a-Ta₀.₈₂Mg₀.₁₂Hf₀.₀₆O₂.₂₉ | r2SCAN (remark: a learned potential made the glass) | static dielectric constant ε0 16.4
a-AlLaZrOxNy (Al:La:Zr = 74:19:7, O:N = 62:38) | r2SCAN (remark: a learned potential made the glass) | static dielectric constant ε0 14.8
a-Ta₀.₆₆Hf₀.₂₈La₀.₀₆O₂.₃ | r2SCAN (remark: a learned potential made the glass) | static dielectric constant ε0 19.6
amorphous Si90B10 oxynitride with 90% N | r2SCAN (remark: a learned potential made the glass) | static dielectric constant ε0 7.76
a-Y₀.₅₉Hf₀.₂₅Zr₀.₁₆O₁.₇₀₅ | r2SCAN (remark: a learned potential made the glass) | static dielectric constant ε0 19.1
a-Ge₀.₁₅Te₀.₁₅S₀.₇ | r2SCAN (remark: a learned potential made the glass) | static dielectric constant ε0 9.04
amorphous La41Si25Ti25Zr9 oxide | r2SCAN (remark: a learned potential made the glass) | static dielectric constant ε0 18.6
a-Al₀.₄₈Y₀.₃₁Si₀.₂₁O₁.₆₀₅ | r2SCAN (remark: a learned potential made the glass) | static dielectric constant ε0 9.53
a-Bi₀.₅₁Pb₀.₄₉O₁.₂₅₅ | r2SCAN (remark: a learned potential made the glass) | static dielectric constant ε0 20.7
amorphous Si89B11 at 2.267 g/cm³ | r2SCAN (remark: a learned potential made the glass) | static dielectric constant ε0 18.7
a-HfSrSiOxNy (Hf:Sr:Si = 83:9:8, O:N = 53:47) | r2SCAN (remark: a learned potential made the glass) | static dielectric constant ε0 21.3
a-Mg₀.₅Zr₀.₅O₁.₅ | r2SCAN (remark: a learned potential made the glass) | static dielectric constant ε0 18.9
amorphous Hf₀.₆Zn₀.₄Ox | r2SCAN (remark: a learned potential made the glass) | static dielectric constant ε0 17.1
a-Si₀.₅₉Zn₀.₃₂Ge₀.₀₉O₁.₆₈ | r2SCAN (remark: a learned potential made the glass) | static dielectric constant ε0 6.39
amorphous Al77Hf23 oxynitride with 49% N | r2SCAN (remark: a learned potential made the glass) | static dielectric constant ε0 12.8
a-Sn₀.₄₅Si₀.₂₉Ga₀.₂₆O₁.₈₇ | r2SCAN (remark: a learned potential made the glass) | static dielectric constant ε0 9.72
amorphous Hf72Si28 oxynitride with 17% N | r2SCAN (remark: a learned potential made the glass) | static dielectric constant ε0 17.0
amorphous Ge10Se90 | r2SCAN (remark: a learned potential made the glass) | static dielectric constant ε0 7.80
a-Si₀.₄₂Te₀.₅₈ | r2SCAN (remark: a learned potential made the glass) | static dielectric constant ε0 10.9
amorphous Al49Zr31Hf20 oxynitride with 28% N | r2SCAN (remark: a learned potential made the glass) | static dielectric constant ε0 17.5
a-As₀.₄₈Te₀.₁₂Se₀.₄ | r2SCAN (remark: a learned potential made the glass) | static dielectric constant ε0 15.2
amorphous Hf83Ba12Ta5 oxide | r2SCAN (remark: a learned potential made the glass) | static dielectric constant ε0 16.7
amorphous Zr93Y7 oxide | r2SCAN (remark: a learned potential made the glass) | static dielectric constant ε0 25.2
amorphous Y70Al11Zr10Hf9 oxide | r2SCAN (remark: a learned potential made the glass) | static dielectric constant ε0 18.3